rhombohedral InLa<sub>3</sub>K<sub>4</sub>O<sub>8</sub> (R-3m, rhombohedral) was studied in r²SCAN shifted to the HSE06 gap, where its n<sub>⊥c</sub> (λ = 589 nm) equals 1.93 and its refractive index for 589 nm light polarised parallel to the c-axis equals 1.83.

Experimentally, Ta2Bi2SrO9 (Cmc21) has a refractive index of 2.25 (film, at 1064 nm). orthorhombic Ta<sub>2</sub>Bi<sub>2</sub>SrO<sub>9</sub> (Aea2, orthorhombic) was studied in r²SCAN shifted to the HSE06 gap, where its refractive index at 589 nm for light polarized along a equals 2.23, its refractive index for 589 nm light polarised parallel to the b-axis equals 2.23 and its refractive index for 589 nm light polarised parallel to the c-axis equals 2.25.

K2Pb3F8 (C2/m) was studied in r²SCAN shifted to the HSE06 gap, where its index of refraction for 589 nm light polarized perpendicular to the bc-plane equals 1.59, its refractive index for 589 nm light polarised parallel to the b-axis equals 1.63 and its refractive index for 589 nm light polarised parallel to the c-axis equals 1.63.

monoclinic Sc<sub>2</sub>YK<sub>3</sub>S<sub>6</sub> (C2/m, monoclinic) was studied in r²SCAN shifted to the HSE06 gap, where its refractive index n for 589 nm light polarised normal to (001) equals 2.22, its refractive index for 589 nm light polarised parallel to the b-axis equals 2.38 and its refractive index at 589 nm for light polarized along a equals 2.38.